Computed values

C15H17N5O [No. 2] | r2SCAN+rVV10 shifted to the HSE06 gap | Abbe number: 6.3
Ti5Si3(10-11) deposited on CuRhO2(10-14) | r2SCAN+rVV10 (remark: this method failed a lab check: work of separation) | ideal work of separation (W_sep): 5.69 J/m2
monolayer GaSe on Ga(010) | r2SCAN+rVV10 | sheet-induced vacuum level shift: -0.162 eV
TiSi2O6 [C2/c], O vacancy, site 8f at 0.14 0.49 0.96 | DD-RSH-CAM | donor ionization energy (+/0): 1.12 eV